amorphous 1:3:2 indium-gallium-zinc oxide, O atom (bonded to 2 Ga and 1 Zn; 2.57 Å from the defect) at an O vacancy (charge 0; the missing O was bonded to 3 Ga; nearest metals Ga at 1.4 Å, Ga at 1.7 Å, Ga at 2.1 Å, Ga at 3.5 Å and Ga at 3.5 Å) by LAK on r2SCAN geometries (remark: such values missed their lab check; a learned potential made the glass) → ¹⁷O quadrupole coupling C_Q (eQV_zz/h) 5.82 MHz